First-principles data

DFT (PBEsol) predicts that the (11-20) surface plane of Mg2Zn3S3Se2 [R3m, #160] (3.9 Å thin film) has an electron affinity of 3.37 eV.
DFT (PBEsol) gives the (110) surface of TiSnS4 [Imma] (10.2 Å film) an electron affinity of 5.48 eV.
WC predicts that the (11-20) surface of CuPt-ordered InGaSb2 [R3m] (9.1 Å film) has an electron affinity of 4.02 eV.
DFT (PBE) predicts that the (11-20) surface plane of barium strontium oxide (BaSrO2) [R-3m, #166] (9.6 Å thin film) has an electron affinity of 1.35 eV.
DFT (PBE) predicts that the (010) surface plane of tantalum oxide (Ta2O5) [Pmmn, #59] (13.0 Å thin film) has an electron affinity of 4.33 eV. When Ta2O5 (phase not stated) is measured, the electron affinity is 3.3 eV.
PBEsol+D3(BJ) predicts that a (010)-cut slab of calcium fluoride (CaF2) (approximately 7 Å thick, with Br on the outermost F sites) has an electron affinity of 2.35 eV.
PBE+D3(BJ) gives a sheet of tetradymite-type Sb2SeTe2 [R-3m] (3 layers) an electron affinity of 4.39 eV.
r2SCAN meta-GGA gives the (001) surface plane of rutile SnO2 (8.1 Å thin film) an electron affinity of 5.90 eV. Experiment gives SnO2 (P42/mnm) an electron affinity of 4.8 eV.